Calculated properties

amorphous mixed oxide of indium, gallium and zinc in the atomic proportions 1:2:1, O atom (bonded to 1 In and 3 Zn; 2.93 Å from the defect) at an O vacancy (charge 0; the missing O was bonded to 1 In, 2 Ga and 1 Zn; nearest metals Ga at 1.6 Å, In at 1.7 Å, Ga at 2.1 Å, Zn at 2.5 Å and Zn at 3.6 Å); LAK on r2SCAN geometries (remark: such values missed their lab check; a learned potential made the glass); ¹⁷O quadrupole coupling constant (C_Q) 1.56 MHz